First-principles data

- Ga2Na2GeSe6 (Fdd2), neutral vacant sodium site, 44-site supercell: HSE06 mean outward shift of the defect site's first shell of neighbours -0.386 Å, largest shift of a host atom 0.923 Å
- GaNiV (P6_3/mmc), neutral gallium on the nickel site, 36-site supercell: r2SCAN mean outward shift of the defect site's first shell of neighbours 0.049 Å, largest shift of a host atom 0.133 Å
- BaH2At (Cm), neutral Ba vacancy (site 1 of 2), 32-atom cell: PBEsol mean outward shift of the defect site's first shell of neighbours 0.388 Å, largest shift of a host atom 1.212 Å
- Sn3GaPt12 (P4/mmm), neutral vacant tin site (site 2 of 2), 32-site supercell: r2SCAN mean outward shift of the defect site's first shell of neighbours -0.051 Å, largest shift of a host atom 0.123 Å
- Hf2TiTe6 (P-3m1), neutral Ti vacancy, 36-atom cell: r2SCAN+D3(BJ) mean outward shift of the defect site's first shell of neighbours -0.093 Å, largest shift of a host atom 0.610 Å
- Zn3Cd3S2Se4 (Pm), neutral vacant zinc site (site 2 of 3), 24-site supercell: r2SCAN mean outward shift of the defect site's first shell of neighbours -0.079 Å, largest shift of a host atom 0.181 Å
- Sc4CNSe2 (P2/m), neutral vacant scandium site (next to 2 C and 1 N), 32-site supercell: r2SCAN mean outward shift of the defect site's first shell of neighbours 0.196 Å, largest shift of a host atom 0.218 Å
- AgLaBaS3 (C2/m), neutral vacant silver site, 36-site supercell: r2SCAN mean outward shift of the defect site's first shell of neighbours 0.124 Å, largest shift of a host atom 0.733 Å